NiPSe3 [C2/m], +2.4% biaxial strain in the (001) plane by r2SCAN+rVV10 (remark: not the ground state) => distance from selenium to the furthest atom in its first coordination sphere 2.227 Å, relative change in the (001) interplanar spacing -1.067 %
CdHg5S2Se4 [P1] by r²SCAN => distance from selenium to the furthest atom in its first coordination sphere 2.680 Å